Computed values

compound  system  method  remark  vacuum level difference between the polar faces (positive minus negative) [eV]
free-standing (011) slab of polar orthorhombic (Pca21) Hf0.5Zr0.5O2 with 8 cation layers  c-axis polarization, plane-by-plane Hf/Zr alternation, 2 extra F⁻ on the + surface and as many F in place of O on the − surface per 37 Å² cell  LDA on r2SCAN+rVV10 geometries  not checked against measurements; it may have no barrier to the lower form; only metastable  0.20
wurtzite ZnO (0001) slab model (space group P63mc, 7 cation layers, no substrate)  2×2 supercell, 2 OH⁻ adsorbed on the positive surface and as many H⁺ on the negative surface per 36 Å² cell  r2SCAN on r2SCAN+rVV10 geometries  not checked against measurements; sensitive to the arrangement of H  -0.41
free-standing (111) slab of polar orthorhombic (Pca21) ZrO2 with 6 cation layers  polarization along c, 1 OH⁻ adsorbed on the positive surface and 1 H⁺ on the negative surface per 46 Å² cell  LDA on r2SCAN+rVV10 geometries  not checked against measurements; sensitive to the arrangement of H  0.41
wurtzite GaN (0001) slab model (space group P63mc, 6 cation layers, no substrate)  2×2 supercell, 3 OH⁻ adsorbed on the positive surface and as many H⁺ on the negative surface per 35 Å² cell  r2SCAN+rVV10  not checked against measurements; sensitive to the arrangement of H  0.86